{"formula": "hydroxylated α-Al₂O₃(0001) (15.3 bridging OH/nm²)", "case": "Al atom (in C2H6AlO3; bonded to O and C, and to 3 O of the surface) of the adsorbed product of the step O-AlMe2* + O3 → O-AlMe(OOOMe)* (earlier: AlMe3 monomer binds at O-H and loses Me as CH4), areal coverage of 0.73 per square nanometer", "xc": "HSE06 ΔSCF on r2SCAN+rVV10 geometries", "remark": "its lab check passed, but had no case like this; its calibration, in a metal, may not carry over; the product may have lower forms", "Al 2p3/2 core ionization energy (relative to the vacuum level of the surface with no adsorbate, calibrated using one experimental peak) [eV]": 77.38}
{"formula": "bare AlN (10-10) substrate", "case": "surface Al atom (bonded to 3 N, and to Cl of the adsorbate; 0.1 Å below the adsorbate-free surface's top heavy atom) beside reacted SiH2Cl2 (split into ClH2Si (on Al and N) and Cl (on Al)), areal coverage of 1.08 per square nanometer", "xc": "PBEsol ΔSCF on r2SCAN+rVV10 geometries", "remark": "its lab check passed, but had no case like this; its calibration, in a metal, may not carry over; other products may be lower", "Al 2p3/2 core ionization energy (relative to the vacuum level of the surface with no adsorbate, calibrated using one experimental peak) [eV]": 77.93}
{"formula": "bare NiAl(110)", "case": "surface Al atom (bonded to 6 Ni and 4 Al, and to C of the adsorbate; level with the adsorbate-free surface's top heavy atom) beside reacted ZnMe2 (split into CH3Zn (on Al and Ni) and CH3 (on Al and Ni)), coverage 1.08 per nm²", "xc": "PBEsol ΔSCF on r2SCAN+rVV10 geometries", "remark": "its lab check passed, but had no case like this; its calibration, in a metal, may not carry over; other products may be lower", "Al 2p3/2 BE (vs. E_F, one-point calibration to experiment) [eV]": 72.74}
{"formula": "silanol-terminated SiO₂ (α-cristobalite, (101) face) with 4.9 single ≡Si–OH sites per nm²", "case": "Al atom (bonded to C, and to O of the surface) of intact adsorbed AlMe, areal coverage of 0.61 per square nanometer", "xc": "HSE06 ΔSCF on r2SCAN+rVV10 geometries", "remark": "its lab check passed, but had no case like this; its calibration, in a metal, may not carry over", "Al 2p3/2 core ionization energy (relative to the vacuum level of the surface with no adsorbate, calibrated using one experimental peak) [eV]": 78.56}
{"formula": "bare RuAl (110) substrate", "case": "surface Al atom (bonded to 6 Ru and 4 Al, and to Ru of the adsorbate; level with the adsorbate-free surface's top heavy atom; one of 2 alike) beside intact adsorbed (2,4-dimethylpentadienyl)(ethylcyclopentadienyl)ruthenium, areal coverage of 1.00 per square nanometer", "xc": "r2SCAN ΔSCF on r2SCAN+rVV10 geometries", "remark": "its lab check passed, but had no case like this; partly dissociated, with a bond stretched by over 18%; its calibration, in a metal, may not carry over", "Al 2p3/2 BE (vs. E_F, one-point calibration to experiment) [eV]": 71.68}
{"formula": "β-Si3N4(0001) with 6.0 NH2 and 6.0 NH per nm²", "case": "Al atom (bonded to O and 2 C, and to N of the surface) of intact adsorbed AlMe2(OiPr), coverage 0.67 per nm²", "xc": "r2SCAN ΔSCF on r2SCAN+rVV10 geometries", "remark": "its lab check passed, but had no case like this; its calibration, in a metal, may not carry over", "Al 2p3/2 core ionization energy (relative to the vacuum level of the surface with no adsorbate, calibrated using one experimental peak) [eV]": 76.62}
{"formula": "hydrogen-passivated Si(100)-2×1 surface with a single H on every dimer atom", "case": "Al atom (in C2H6Al; bonded to 2 C, and to Si of the surface) of the adsorbed product of the step Si-H* + AlMe3 → Si-AlMe2* + CH4, areal coverage of 0.85 per square nanometer", "xc": "PBEsol ΔSCF on r2SCAN+rVV10 geometries", "remark": "its lab check passed, but had no case like this; its calibration, in a metal, may not carry over; the product may have lower forms", "Al 2p3/2 core ionization energy (relative to the vacuum level of the surface with no adsorbate, calibrated using one experimental peak) [eV]": 78.00}
{"formula": "bare CoSi₂(111) slab whose topmost trilayer is Si–Co–Si", "case": "Al atom (in CH3Al; bonded to C, and to 3 Si and 3 Co of the surface) of reacted AlHMe2 (split into CH3Al (on Co and Si), H (on Co and Si) and CH3 (on Si)), areal coverage of 0.91 per square nanometer", "xc": "PBEsol ΔSCF on r2SCAN+rVV10 geometries", "remark": "its lab check passed, but had no case like this; its calibration, in a metal, may not carry over; other products may be lower", "Al 2p3/2 BE (vs. E_F, one-point calibration to experiment) [eV]": 72.71}
{"formula": "clean (111) surface of aluminum", "case": "surface Al atom (bonded to 5 Al, and to Cl and Mo of the adsorbate; 1.4 Å above the adsorbate-free surface's top heavy atom; one of 3 alike) beside the adsorbed product of the step MoCl4* → MoCl3* + Cl* (earlier: MoCl5 dissociates at its bond to Cl), areal coverage of 0.91 per square nanometer", "xc": "r2SCAN ΔSCF on r2SCAN+rVV10 geometries", "remark": "its lab check passed, but had no case like this; the product may have lower forms", "Al 2p3/2 BE (vs. E_F, one-point calibration to experiment) [eV]": 73.05, "Al 2p3/2 relative binding energy (substrate line set to zero) [eV]": 0.40, "initial-state contribution to the Al 2p3/2 core-level shift relative to the substrate peak [eV]": 0.27, "core-hole screening contribution to the Al 2p3/2 BE shift relative to the substrate signal [eV]": 0.13}
{"formula": "bare Rh(111)", "case": "Al atom (in C4H10AlO; bonded to O and C, and to 2 Rh of the surface) of reacted AlMe2(OiPr) (split into C4H10AlO (on Rh) and CH3 (on Rh)), coverage 1.01 per nm²", "xc": "RPBE ΔSCF on r2SCAN+rVV10 geometries", "remark": "its lab check passed, but had no case like this; its calibration, in a metal, may not carry over; other products may be lower", "Al 2p3/2 BE (vs. E_F, one-point calibration to experiment) [eV]": 72.40}